First-principles data

Task: estimate the DFT-PBEsol result for rock-salt ZnO.
Answer: calculated band gap E_g 0.81 eV
In experiments on ZnO (phase not stated), the band gap is 3.35 eV (bulk, listed as optical band gap).

Q: What does DFT-r2SCAN give for chalcopyrite AgAlTe2 ((001)-plane biaxial strain: +1.6%)?
A: The hole effective mass m_h* harmonically averaged over directions is 0.317 m_e.

Task: estimate the MACE-MPA-0 (machine-learned potential) result for Sc2InGaO6 (R3) ((10-10)-plane biaxial strain: -0.75%).
Answer: average volume per atom 11.7 Å³ per atom

Q: What does LDA (VWN) give for MnFeNi2 (Pmmm) (+2% biaxial strain in the (001) plane)?
A: The magnetization M is 0.00 μB/atom.

Task: estimate the DFT (LDA) result for CoNi (R-3m) (remark: doubtful: it includes the strain energy of another functional's geometry).
Answer: energy per atom referenced to the P4/nmm structure 1.55 meV/atom

Q: What does MACE-MPA-0 (machine-learned potential) give for HfTi3Si4 (Pm) ([001] axis strained uniaxially by -1.2%)?
A: The E(ε) − E(0) is 0.974 meV/atom and the σ_uniaxial (tensile > 0) is -1.693 GPa.

Task: estimate the DFT-PBE result for La4InSnSi4 (P4/m) (at 6 GPa).
Answer: lattice parameter along the a axis 7.281 angstrom, unit-cell parameter c 4.420 angstrom, ρ 6.390 g/cm3, ⟨d_NN⟩ 2.751 angstrom, min. Sn–1NN distance 2.959 angstrom and maximum first-shell Sn–neighbour separation r_max 2.959 angstrom

Q: What does DFT-PBEsol give for Cu2GeO2 (C2/c)?
A: The mean Ge-site bond distance (CN = 4) is 2.076 angstrom.